orthorhombic CdSeO$_4$ (cadmium selenate) (Pmn2$_1$, No. 31) by r2SCAN shifted to the HSE06 gap => n$_∞$ 1.81, electronic dielectric constant 3.29, real refractive index (589 nm) 1.84, birefringence in the long-wavelength limit 0.035, birefringence at 589 nm 0.036, Abbe's number 42
rhombohedral NpCd$_2$PbO$_6$ (R3, No. 146) by r2SCAN shifted to the HSE06 gap => n$_∞$ 2.32, electronic dielectric constant 5.37, real refractive index (589 nm) 2.47, birefringence in the long-wavelength limit 0.020, birefringence at 589 nm 0.016, Abbe's number 9.3
trigonal HoTlGeCl$_6$ (P312, No. 149) by r2SCAN+rVV10 shifted to the HSE06 gap => n$_∞$ 1.92, electronic dielectric constant 3.68, real refractive index (589 nm) 1.98, birefringence in the long-wavelength limit 0.031, birefringence at 589 nm 0.036, Abbe's number 22
triclinic CuC$_3$N$_2$H$_4$Cl$_3$ (P$\bar{1}$, No. 2) by r2SCAN+rVV10 shifted to the HSE06 gap => n$_∞$ 1.87, electronic dielectric constant 3.49, real refractive index (589 nm) 1.95, birefringence in the long-wavelength limit 0.415, birefringence at 589 nm 0.517, Abbe's number 9.2
trigonal BiTlRbBr$_6$ (P312, No. 149) by r2SCAN+rVV10 shifted to the HSE06 gap => n$_∞$ 2.20, electronic dielectric constant 4.84, real refractive index (589 nm) 2.27, birefringence in the long-wavelength limit 0.104, birefringence at 589 nm 0.058, energy at which direct absorption first reaches 1 per micrometre 0.87 eV
orthorhombic CuSrK$_2$Cl$_5$ (Cmc2$_1$, No. 36) by r2SCAN+rVV10 shifted to the HSE06 gap => n$_∞$ 1.67, electronic dielectric constant 2.80, real refractive index (589 nm) 1.70, birefringence in the long-wavelength limit 0.028, birefringence at 589 nm 0.033, Abbe's number 41
SrPbTe2 (R-3m) by r2SCAN+rVV10 shifted to the HSE06 gap => n$_∞$ 3.01, electronic dielectric constant 9.04, real refractive index (589 nm) 3.52, birefringence in the long-wavelength limit 0.077, birefringence at 589 nm 0.179, energy at which direct absorption first reaches 1 per micrometre 2.40 eV
monoclinic PbBaSiS$_4$ (P2$_1$/m, No. 11) by r2SCAN shifted to the HSE06 gap + spin-orbit coupling => n$_∞$ 2.47, electronic dielectric constant 6.12, real refractive index (589 nm) 2.64, birefringence in the long-wavelength limit 0.084, birefringence at 589 nm 0.098, Abbe's number 11